First-principles data

Crystal; System; Functional; Remark; Result
reaction Mo((CH3)3CN)2(N(CH3)2)2* → Mo((CH3)3CN)2(CH3NCH2)(N(CH3)2)* + H* on Mo(110) precovered with 11.4 Si per nm²; A = 1.75 nm²; rev-vdW-DF2; "this method missed its lab check on clean surfaces' barriers; the barrier may be too high, as the path starts above the reactants' lowest state"; "energy of the transition state relative to the gas-phase reactant -1.47 eV; energy of the transition state less that on the clean surface, both relative to the gas 2.79 eV"
reaction Ru(C6H6)(chd)* → Ru(cyclo[CCHCHCHCHCH])(chd)* + H* on Ru(0001) precovered with 3.8 NH per nm²; 1.59 nm² cell, chd: 1,3-cyclohexadiene; optB88-vdW//rev-vdW-DF2; "the same calculation in rev-vdW-DF2 missed its lab check on clean surfaces' barriers; any barrier to entering the layer is left out"; energy of the transition state relative to the gas-phase reactant -0.30 eV